DFT results

With MACE-MPA-0 (machine-learned potential), we obtain for SrPbHf2O6 (Pmm2) (-1.5% biaxial strain in the (001) plane) a strain energy E_s of 5.854 meV per atom and a mean in-plane normal stress in the tension-positive convention of -4.270 GPa.